Calculated properties

Within r²SCAN, zinc-blende GaN (110) (film thickness 9.5 Å) is found to have a computed band gap of 2.10 eV. In experiments on bulk GaN (zincblende, F-43m), the band gap is 3.3 eV (0 K).

B1 BaO (110) (film thickness 9.8 Å) was studied in AM05 (remark: doubtful), where its computed band gap equals 1.62 eV. When bulk BaO (NaCl structure, Fm-3m) is measured, the band gap is 3.98 eV (2 K, direct, at X).